## 1 ML H(fcc)/Ru(0001), C atom (in C12H33HfN4, which has no bond to the surface; bonded to 3 H and C; one of 4 alike) of reacted Hf(NEtMe)4 (turned into C12H33HfN4 (with H from the slab, with no bond to the surface)), coverage 0.63 per nm²
r²SCAN ΔSCF on r²SCAN+rVV10 geometries results
remark: its lab check passed, but had no case like this; other products may be lower; the hole is probably overscreened in this small cell
binding energy of the C 1s photoemission line (zero at the Fermi level, calibrated using one measured line): 285.46 eV

## am-Al2O3 with a surface OH concentration of 7.2 per nm², C atom (bonded to N and 3 C; one of 2 alike) of intact adsorbed W(NtBu)2(NMe2)2, coverage 0.45 per nm²
HSE06 ΔSCF on r²SCAN+rVV10 geometries results
remark: its lab check passed, but had no case like this; one small patch, and a learned potential made the glass; the surface is metastable, as it has a lower form; at best metastable, as a reacted form is lower
C 1s core ionization energy (relative to the vacuum level of the surface with no adsorbate, calibrated using one experimental peak): 291.18 eV